Computed values

Task: estimate the the RPA on a reaction (on r2SCAN's orbitals) result for FeCo7 in Im-3m (reaction: uptake_S).
Answer: energy released on reaction with solid S (RPA) 0.96 eV per S atom